* non-crystalline In-Zn oxide of metal composition In:Zn = 1:3, Zn atom (bonded to 4 O; 3.66 Å from the defect) at an O vacancy (charge +2; the missing O was bonded to 1 In and 3 Zn; nearest metals Zn at 2.3 Å, Zn at 2.3 Å, Zn at 2.5 Å, In at 2.5 Å and Zn at 3.1 Å): LAK on r²SCAN geometries (remark: such values missed their lab check; a learned potential made the glass; includes a lasting rearrangement of the glass) quadrupole coupling C_Q of ⁶⁷Zn 22.5 MHz
* reaction Ni(Me-amd)2(g) → Ni(s) + 2 C2H4(g) + 4 HCN(g) + 3 H2(g), Me-amd: N,N'-dimethylacetamidinate: ωB97M-V with measured sublimation enthalpies (remark: this method missed its lab check) reaction enthalpy at 298 K 5.30 eV
* AlN(0001) with 75% F coverage relative to the top-layer Al sites, Si atom (bonded to 4 H) of intact adsorbed SiH4, coverage 1.00 per nm²: PBEsol ΔSCF on r²SCAN+rVV10 geometries (remark: its lab check passed, but had no case like this; the slab has an unscreened polarization field; the slab's own field lowers the top's lines by roughly 0.55 eV against the substrate's; a bond of the surface opens) core-level Si 2p3/2 binding energy (from the vacuum level of the adsorbate-free surface, calibrated to one measured line) 107.00 eV
* rearranged amorphous SiO₂ with F, one impact of a neutral 25 eV Xe atom, incident along the normal, aimed at a point 0.1 Å from the highest Si atom, on a line that passes 0.89 Å from F 0.8 Å above the top and 0.10 Å from Si 0.4 Å below the top, slab at 0 K, at the moment of the greatest force on the projectile: r²SCAN molecular dynamics (remark: the total energy wasn't well conserved; one trajectory, not a mean; a learned potential made the glass) kinetic energy of the projectile 6.74 eV
* Pt(MeCp)Me3 adsorbed on aminated monoclinic HfO2(001), with 3.8 bridging NH2 and 3.8 bridging OH per nm², coverage 0.95 per nm², intact: r²SCAN+rVV10 (remark: the surface is metastable, as it has a lower form) deformation energy of the surface 0.01 eV, deformation energy of the adsorbate 0.05 eV, interaction energy of the deformed adsorbate and surface -0.75 eV, nonlocal dispersion term of the adsorption energy -0.53 eV
* α-Al2O3 (R-3c), Mg on Al's site next to N on O's site, charge 0, spin 1, about C1 symmetry, nucleus: N with 3 Al at 1.91 to 2.25 Å and 1 Mg at 2.30 Å, part of the defect and with the most spin: HSE06 hybrid DFT isotropic ¹⁴N hyperfine coupling a 14.4 MHz, axial ¹⁴N hyperfine coupling b (A∥ = a + 2b) -20.2 MHz, quadrupole coupling eQVzz/h of ¹⁴N -6.32 MHz, field-gradient asymmetry η 0.07, net spin on the atom (in its Voronoi cell) 1.593 electrons, net s spin on the atom (in its PAW sphere) 0.032 electrons
* fluorinated rutile TiO2(110), with 5.2 terminal F and 5.2 bridging F per nm², band of the Ti-F stretch of F bonded to Ti (one mode per cell), 1.1 nm² cell: rev-vdW-DF2 (remark: one of several forms of this termination) mean length of the stretching bonds 1.765 Å
* reaction Ni(iPr-amd)2(g) + 2 Al(CH3)2Cl(g) + 1/2 H2(g) → NiAl(s) + Al(CH3)Cl2(g) + 2 CH3CH(CH3)NC(CH3)NC(CH3)CH3(g) + 3 CH4(g), iPr-amd: N,N'-diisopropylacetamidinate: ωB97M(2) with measured sublimation enthalpies and rev-vdW-DF2's formation energy of the solid (remark: the same calculation in ωB97M-V missed its lab check) reaction enthalpy at 298 K -1.96 eV
* bixbyite In2O3 (Ia-3), Mo on In's site next to interstitial F, in its lowest form at each charge: HSE06 hybrid DFT (remark: the supercell may bias an open shell's anisotropy; a charge isn't stable at this strain; not checked against measurements) change in formation energy at a hydrostatic volume change of +1.5% (charge 0) -22 meV, change in formation energy at +2% biaxial strain in the (001) plane in the most favourable orientation (charge 0) -21 meV
* near-interfacial C_i defect in the SiO₂-on-4H-SiC(11̄00) structure, 1.0 Å into the amorphous SiO2 from interface 2, bonded to 1 C + 1 O at charge +2, bonded to 1 C + 1 O + 1 Si at charge -2: HSE06 hybrid DFT (remark: one site in one model; includes a wider rearrangement of the stack; the defect moves or rebonds away from this site; not converged with the cell's size; this method missed its lab check; includes rebonding) mass-weighted displacement ΔQ between the charge states (+2/0) 14.9 amu^½ Å
* otherwise H-covered diamond(110), reaction H(g) + CH3* → CH4(g) (abstraction by a radical) at a surface C atom, a neighbouring C bears H, 1.07 nm² cell: r²SCAN+rVV10 zero-point correction to the activation barrier (from the adsorbed state) 0.02 eV, zero-point correction to the transition-state energy (relative to the separated reactants) 0.03 eV, zero-point correction to the adsorption energy before reaction 0.01 eV, zero-point correction to the reaction energy (from the separated reactants to the separated products) 0.12 eV
* InGaZnO₄ in a low-density amorphous state at 5.53 g/cm³, Ga atom (bonded to 4 O; 3.72 Å from the defect) at an O vacancy with one H 2.7 Å away (charge -1; as H on metal; the missing O was bonded to 1 Ga and 2 Zn; the metals nearest to the vacant site are Ga at 1.4 Å, Zn at 1.8 Å, Ga at 2.9 Å, Zn at 3.4 Å and Ga at 3.7 Å): HSE06 on r²SCAN geometries (remark: such values missed their lab check; a learned potential made the glass; metals trap two of the electrons, and in HSE06 such forms are almost never as stable as charge +1) quadrupole coupling C_Q of ⁷¹Ga -14.4 MHz